HSE gives a 2D slab of titanium trisulfide (TiS₃) a calculated widest DOS gap near the Fermi level E_F of 1.133 eV and a calculated highest occupied to lowest unoccupied eigenvalue gap of 1.133 eV.
GGA-PBEsol gives AlGa₂InP₄ (Amm2) a cell volume per atom of 21.4 Å^3/atom.
Measurements on La2N4O3Si3 (P-421m) find a = 7.89, c = 5.11 Å. GGA-PBEsol gives La₂N₄O₃Si₃ (P4̄2₁m) an a-axis lattice constant of 7.771 Å, a cell parameter along the c axis of 5.103 Å, a mass density of 5.023 g/cm^3, a mean nearest-neighbour (NN) spacing of 1.818 Å and a minimum atomic pair distance r_min of 1.653 Å.
r²SCAN predicts that a 2D slab of Ga₆S₃SeTe₂ (remark: doubtful) has an electron affinity (EA) of 4.08 eV.
GGA-PBE gives the (100) surface of MnP-type NiSi (Pnma) (5.2 Å film) a mean nearest-neighbour (NN) spacing of 2.286 Å, a height difference between the highest and lowest nuclei in the film of 4.242 Å and a minimum atomic pair distance r_min of 2.273 Å.
Experiment gives PbTiO3 (P4mm) an electronic permittivity of 7 (300 K). Experiment gives PbTiO3 (tetragonal, P4mm) a refractive index of 2.75 (at 589 nm). GGA-PBEsol gives PTO (PbTiO₃) (R3m) an average ε_∞ of 7.634, a long-wavelength index of refraction (isotropic average) of 2.763 and a birefringence (n_e − n_o) of -0.155.
LDA gives Al substituting for Au in AuCoCuIn (F4̄3m) (25% Al doping) an a-axis lattice constant of 6.055 Å, an average distance from the dopant site to its 8 nearest neighbors of 2.516 Å and a lattice volume change on a per-atom basis of -1.250 %.
revPBE+D3(BJ) predicts that Si substituting for Ga (site 1 of 2) in AlGa₂In₃P₆ (P3m1) (1 of 6 replaced) (remark: doubtful: it includes the strain energy of another functional's geometry) has a substitution energy of 1.32 eV.
r²SCAN predicts that a neutral vacancy on the K sublattice in KTO (KTaO₃) (Pm3̄m) (40-atom host supercell) has a mean radial displacement of the defect's first coordination shell (positive outward) of 0.028 Å and a largest displacement magnitude among host-lattice atoms of 0.028 Å.
LDA predicts that the (10-10) surface of Ge3Si (P63mc) (3.4 Å film, hydrogen-capped) has a calculated lowest direct bandgap of 1.698 eV.
GGA-PBE predicts that a 2D slab of tantalum iridium telluride (TaIrTe₄) has an electron affinity (EA) of 4.43 eV.
GGA-PBE predicts that a (001)-oriented fcc nickel surface (3.5 Å thick) has a density of states N(E) averaged over approximately E_F ± 0.2 eV of 1.717 states/eV per atom, a DOS spin polarization near E_F of -78.13 % and a largest atomic spin magnetic moment of 0.707 μB.
r²SCAN predicts that a (100)-oriented AuLi₂NiO₄ surface (I4̄m2) (10.8 Å thick) has an electron work function of 5.09 eV.
GGA-PBE predicts that Ga substituting for Pb in ClO₂PbSb (Cmcm) (1 of 6 replaced) has a calculated widest DOS gap near the Fermi level E_F of 1.145 eV and a calculated highest occupied to lowest unoccupied eigenvalue gap of 0.637 eV.
GGA-PBEsol predicts that a (110)-oriented InKS₂ surface (I4̄2d) (7.6 Å thick) has an IP of 5.04 eV.
r²SCAN predicts that a (010)-oriented ordered Zr₀.₅Ti₀.₅C surface (Pmmn) (4.5 Å thick) (remark: doubtful) has an electron work function of 3.18 eV.
GGA-PBEsol gives Mn2IrPt (C2/m) (remark: not the ground state) a minimum atomic pair distance r_min of 2.561 Å.
HSE06@PBE predicts that a 2D slab of S₅SeW₃ (Cm) (1 layer thick) (remark: doubtful) has an electron affinity (EA) of 3.29 eV.
GGA-PBEsol predicts that a (110)-oriented LiMgSn surface (F4̄3m) (4.5 Å thick) has an electron work function of 3.44 eV.
GGA-PBEsol gives a neutral O vacancy (site 1 of 3) in ZrTi3O8 (C222) (36-atom cell, from the pure elements) a ΔE_f of 5.38 eV.
GGA-PBEsol predicts that a (112̄0)-oriented CGe₂Si surface (P3m1) (5.3 Å thick) has a density of states N(E) averaged over approximately E_F ± 0.2 eV of 0.632 states/eV per atom.
PET-OMat-S (machine-learned potential) predicts that a 2D slab of Bi₂GeTe₄ (R3m) (1 layer thick) (remark: doubtful: it includes the strain energy of another functional's geometry) has a cleavage energy of 0.08 J/m².
r²SCAN predicts that N substituting for C in CGePb₂ (R3m) (14.3% N doping) has a density of states N(E) averaged over approximately E_F ± 0.4 eV of 0.286 states/eV per atom.
r²SCAN gives a neutral vacancy on the Hf sublattice (site 1 of 2) in AlHf₂O₈V (I4̄) (24-atom simulation cell, with respect to the elemental phases) (remark: doubtful: it includes the strain energy of another functional's geometry) a ΔE_f of 16.99 eV.